{"compound": "KScTi2O6", "space_group": "Amm2, No. 38", "method": "DFT (PBEsol)", "calculated smallest direct gap [eV]": 2.991}
{"compound": "Ge2SiN4", "space_group": "Cc, No. 9", "method": "AM05", "calculated smallest direct gap [eV]": 2.377}
{"compound": "delta-HAlO2", "space_group": "Pmn21, No. 31", "system": "at 10 GPa", "method": "HSE06@PBE", "calculated smallest direct gap [eV]": 8.230}
{"compound": "ordered Hg0.25Zn0.75Se", "space_group": "P3m1, No. 156", "system": "lattice fixed to that of HgZn3S4", "method": "PBE0@PBE", "calculated smallest direct gap [eV]": 2.296}
{"compound": "ordered GeS0.5Te0.5", "space_group": "Cm, No. 8", "system": "(100) biaxial strain, ε_∥ = -3%, ε_⊥ = 0", "method": "GW (G0W0@PBE)", "remark": "doubtful: the gap is so narrow that the bands may be crossed or inverted", "calculated smallest direct gap [eV]": 0.309}
{"compound": "Al3BN4", "space_group": "Pm, No. 6", "system": "at 2 GPa", "method": "HSE06@PBE", "calculated smallest direct gap [eV]": 5.605}
{"compound": "Ag3SnP7", "space_group": "P21/m, No. 11", "system": "(001) plane strained biaxially by +1%", "method": "HSE06@PBE", "calculated smallest direct gap [eV]": 1.324}
{"compound": "ZrSiO4", "space_group": "Cmmm, No. 65", "method": "GW (G0W0@PBE)", "calculated smallest direct gap [eV]": 3.097}
{"compound": "ordered Si0.5Ge0.5", "space_group": "R-3m, No. 166", "system": "uniaxial [0001] strain of +0.5%", "method": "DFT (LDA)", "calculated smallest direct gap [eV]": 0.914}
{"compound": "cubic PbTiO3", "space_group": "Pm-3m, No. 221", "method": "PBE0", "calculated smallest direct gap [eV]": 3.513}
{"compound": "TiSiO4", "space_group": "F-43m, No. 216", "system": "lattice fixed to that of ZrSiO4", "method": "DFT (LDA)", "calculated smallest direct gap [eV]": 3.753}
{"compound": "ordered Ta0.25Nb0.75N", "space_group": "C2, No. 5", "method": "GW (G0W0@PBE)", "calculated smallest direct gap [eV]": 0.938}